Simulation summary

We ran DFT-r2SCAN on a (0 0 1)-oriented surface of InNZr₃ (Cmcm) (top layer ZrIn, then Zr) and found that its work function is 3.97 eV.
When a (1 1 2)-oriented surface of La₂MgPt₄Si₃ (P4̄m2) (top layer PtSi, then La₂MgPt₂Si) is calculated with DFT-r2SCAN, the vertical relaxation of surface platinum (negative towards the centre of the slab) is -0.28 angstrom and the vertical relaxation of surface silicon (negative towards the centre of the slab) is -0.28 angstrom.
We ran DFT-r2SCAN on a (1 0 1̄)-oriented surface of monoclinic erbium oxyhydroxide (top layer H, then O) and found that its γ_surf is 0.77 J/m^2.
When a (0 1 0)-oriented surface of dihafnium nitride (Hf₂N) (Pnnm) (top layer Hf, then N) is calculated with DFT-r2SCAN, the work function is 3.75 eV.
We ran r2SCAN with HSE06 band edges on Mg on In's site in InGa3N4 (Cm) (remark: further charges may be stable) and found that its transition level ε(0/1−) measured from the VBM is 0.42 eV and its transition level ε(0/1−) measured down from the CBM is 1.76 eV.
When a (1 7 2)-oriented surface of F₃ISn₂ (Cmcm) (top layer Sn0.5I0.5 (out of F3ISn2), then Sn1.5I0.5F3 (out of F3ISn2) and F3ISn2, from the bulk band edges) is calculated with DFT-r2SCAN, the conduction band minimum below the vacuum level is 2.89 eV.
We ran r2SCAN+rVV10 on LaOSbSe₂ (P4/nmm) and found that its exfoliation energy normalised by in-plane area is 30.3 meV Å⁻², its layer exfoliation energy (ΔE_exf) is 50 meV/atom, its ionization potential (IP) of the isolated layer is 4.90 eV and its χ (monolayer) is 4.77 eV.
When a random substitutional alloy of LaIn₀.₅Sc₀.₅O₃ (Pnma) is calculated with DFT-r2SCAN, the average volume per atom is 13.7 Å^3/atom.
We ran r2SCAN with HSE06 band edges on a Va_O center in terbium orthophosphate (TbPO₄) (I4₁/amd) (remark: further charges may be stable; 4f levels left out) and found that its transition level ε(2+/0) measured from the VBM is 2.80 eV, its transition level ε(2+/0) measured down from the CBM is 5.08 eV, its transition level ε(0/1−) measured from the VBM is 6.92 eV and its transition level ε(0/1−) measured down from the CBM is 0.96 eV.
When a nearest-neighbor P_C–Fᵢ pair in 4H-silicon carbide is calculated with DFT-HSE06 (remark: P_C–F_i(+2) is lower with its parts further apart), the binding energy (P_C (q = +1) + Fᵢ (q = +1) -> (P_C–Fᵢ) (q = +2), > 0 is attractive) is -0.61 eV.
When a nearest-neighbor Va_O–Va_Ti pair in rutile (titania) is calculated with DFT-HSE06 (remark: sensitive to the host's soft mode; shallow levels aren't counted), the lower limit of the stable charge-state range is -2 e.
When the (11-20) surface of Al4B6O15 (R3) (ending in O over B, from the bulk band edges) is calculated with DFT-r2SCAN, the conduction band minimum below the vacuum level is 1.46 eV.
We ran r2SCAN+rVV10 on a (1 1 1̄)-oriented surface of As₂BRb₃ (C2/c) (top layer Rb, then As) and found that its vertical relaxation of surface rubidium (negative towards the centre of the slab) is -0.27 angstrom.
We ran DFT-r2SCAN on a random substitutional alloy of In₆W₀.₂₅Te₀.₇₅O₁₂ (R3̄) and found that its average volume per atom is 12.3 Å^3/atom.
When Zn-site K in ZnInGaO4 (R3m) is calculated with r2SCAN with HSE06 band edges (remark: further charges may be stable), the no. of unpaired e⁻ (charge 0) is 1 and the no. of unpaired e⁻ (charge -1) is 0.00.
When a random substitutional alloy of B₀.₉₆₉Al₀.₀₃₁As (F4̄3m) is calculated with DFT-r2SCAN, the average volume per atom is 13.9 Å^3/atom.